DFT-r2SCAN gives Cu2LaPd4 in #139 a CIE 1976 lightness of 77, a color coordinate a* of 1, a color parameter b* of 3 and a CIELAB chroma of 3.